Simulation summary

compound, symmetry, system, method, result
(001) orthorhombic CN4Sr4 surface, "Pnma, orthorhombic", "Sr termination above Sr and N, from the bulk band edges", HSE06, EA 0.06 eV
Sc4Sb3Te, Cmmm, "neutral Sc vacancy, site 4g at 0.26 0 0, Sc-rich", r2SCAN+rVV10, defect formation enthalpy ΔHf 2.19 eV
wurtzite AlN, P63mc, Ca on Al's site, HSE06, defect magnetic moment μ in the q = +1 state 2 μ_B; defect magnetic moment μ in the q = 0 state 1 μ_B; defect magnetic moment μ in the q = -1 state 0 μ_B
Ti4GeSi7, I212121, "(312) surface, ending in Ti2Si4 over Ti2GeSi3 and, on the other side, ending in Ti2GeSi3 over Ti2Si4", r2SCAN, average surface formation energy 1.76 J/m^2; mean direction-averaged surface stress (tensile positive) 1.1 N/m